{"formula": "rhodium interstitial in amorphous La2Si2O7", "case": "charge +3, Fermi level at mid-gap, mean over cells' lowest sites", "xc": "PBEsol on r²SCAN geometries", "remark": "not checked against measurements; a learned potential made the glass", "incorporation energy with respect to bulk Rh [eV]": 3.82, "solution energy relative to an isolated Rh atom [eV]": -2.85}
{"formula": "amorphous In-Ga-Zn oxide (In:Ga:Zn = 1:3:6)", "case": "O atom (of a hydroxyl; neighbours Ga at 2.00 Å (which has 5 O), Zn at 2.10 Å (4 O), Zn at 2.15 Å (3 O); H at 0.987 Å; 0.99 Å from the defect) at interstitial H (charge -1; as a hydroxyl; nearest metals Zn at 2.6 Å, Zn at 2.6 Å, Zn at 2.6 Å, Ga at 2.6 Å and Zn at 2.8 Å)", "xc": "HSE06 ΔSCF on r²SCAN geometries", "remark": "a learned potential made the glass; it may ionize in a larger cell; metals trap two of the electrons, and in HSE06 such forms are almost never as stable as charge +1; includes a lasting rearrangement of the glass; without the cell's charged background, about 0.2 eV higher per unit of positive charge", "ΔBE(O 1s) relative to the O mean in the defect-free film [eV]": 0.80}
{"formula": "4H-silicon carbide", "case": "Ga-for-C substitution, 4H polytype, hexagonal (h) C site, neutral, 1 unpaired electron, 1e20 defects/cm³, 300 K, relaxation-time approximation", "xc": "PBEsol (partly with r²SCAN force constants) + T-matrix and Boltzmann transport", "remark": "the same calculation in r2SCAN missed its lab check; leaves out scattering by the defect's spin or reorientation; rough, as its electronic state depends on the k-points; sensitive to a small gap between the defect's levels", "frequency up to which the spectral thermal conductivity integrates to 50% of κ_lat [THz]": 2.3, "cutoff phonon mean free path for 50% accumulation of κ_lat [nm]": 1300}
{"formula": "amorphous InGaZnO4 surface carrying 6.9 × 10¹⁴ OH/cm²", "case": "band of the symmetric N-C stretch of CH2 bonded to C and N (mixed with the N-Si stretch of SiH2 bonded to N and O; rock of CH3 bonded to C; the lower in wavenumber of 2 such; one mode per cell) at the reacting site before the step O-SiH2(NEt2)* + H2O → O-SiH2(OH)* + HNEt2 (earlier: SiH2(NEt2)2 binds at O-H and loses NEt2 as HNEt2), 1.2 nm² cell", "xc": "rev-vdW-DF2", "remark": "not checked against measurements; one small patch, and a learned potential made the glass", "out-of-plane IR intensity per cell [km/mol]": 0.3}